Formula & Method & Remark & Result \\
\hline
In0.25Ga0.75As/In0.5Al0.5As0.375P0.625 on In0.25Al0.75As(001) & HSE06 + SOC & - & hole barrier from the first layer into the second 0.518 eV; calculated first layer's gap 0.860 eV \\
β-Al$_{0.25}$In$_{0.25}$Ga$_{1.5}$O$_3$/β-Ga$_2$O$_3$, strained to β-Al$_{0.25}$In$_{0.25}$Ga$_{1.5}$O$_3$ ($\bar{2}$01) & a dielectric-dependent hybrid + SOC & this method failed a lab check: barrier for holes & hole barrier from the first layer into the second 0.0761 eV \\
LaInO$_3$/La$_{0.5}$Bi$_{0.5}$ScO$_3$, strained to LaInO$_3$ (001) & a dielectric-dependent hybrid + SOC & - & hole barrier from the first layer into the second -0.476 eV; calculated first layer's gap 4.78 eV; calculated second layer's gap 3.86 eV \\
β-Al$_{1.25}$In$_{0.25}$Ga$_{0.5}$O$_3$/β-(Al$_{0.25}$Ga$_{0.75}$)$_2$O$_3$, strained to β-Ga$_2$O$_3$ (001) & a dielectric-dependent hybrid + SOC & this method failed a lab check: barrier for holes & hole barrier from the first layer into the second -0.248 eV \\
CdMgS (Cd content 43.75%)/GaAs, strained to Ge (110) & HSE06 + SOC & - & hole barrier from the first layer into the second -1.96 eV; calculated first layer's gap 3.26 eV; calculated second layer's gap 1.31 eV \\
La$_{0.5}$Bi$_{0.5}$ScO$_3$/PbZr$_{0.75}$Ti$_{0.25}$O$_3$, strained to CaZrO$_3$ (001) & a dielectric-dependent hybrid + SOC & - & hole barrier from the first layer into the second 0.0502 eV; calculated first layer's gap 3.83 eV; calculated second layer's gap 2.98 eV \\
GaN/AlGaN (Al content 75%), strained to GaN (0001) & HSE06 + SOC & this method failed a lab check: barrier for holes & hole barrier from the first layer into the second 0.426 eV \\
InAsP (P content 62.5%)/ZnCdSe (Zn content 31.25%), strained to GaSb (110) & HSE06 + SOC & - & hole barrier from the first layer into the second 0.623 eV; calculated first layer's gap 0.579 eV; calculated second layer's gap 1.39 eV \\